compound; space group; case; method; remark; result
Ca2IrPdZn intermetallic; Imm2, No. 44; -; PBEsol; -; formation enthalpy -0.51 eV per atom
SbAs3Se6; P2_1/m, No. 11; -0.8% uniaxial strain along [100]; HSE06+D3; -; "calculated minimum direct energy gap 1.127 eV; ΔE vs. the undeformed cell 0.126 meV per atom; σ_uniaxial (tensile > 0) -0.178 GPa"
ordered Sn0.2Ge0.8S0.6Te0.4; R3m, No. 160; +1.6% biaxial strain in the (0001) plane; LDA; -; "ΔE vs. the undeformed cell 3.763 meV per atom; mean in-plane stress (negative in compression) 1.620 GPa"
Ba2TaNbO6; P4/mmm; -; TPSS; doubtful: it includes the strain energy of another functional's geometry; formation enthalpy -2.90 eV per atom
TiAl2 intermetallic; Cmmm, No. 65; +0.75% biaxial strain in the (100) plane; r2SCAN; -; "electronic DOS in a window of about ±0.2 eV centered on the Fermi energy 0.400 states/eV per atom; ΔE vs. the undeformed cell 1.304 meV per atom; mean in-plane stress (negative in compression) 1.746 GPa"
Ru3Co4Ga intermetallic; P4/mmm, No. 123; on the lattice of Fe3Co4Ga; WC; -; calculated bandgap energy 0.00 eV
C12H7NO3; P-1, No. 2; -; LDA; -; calculated minimum direct energy gap 2.078 eV
Ag4AlSnSb2 (silver aluminum tin antimonide); P-4m2, No. 115; -; HSE06; doubtful: it includes the strain energy of another functional's geometry; formation enthalpy 0.11 eV per atom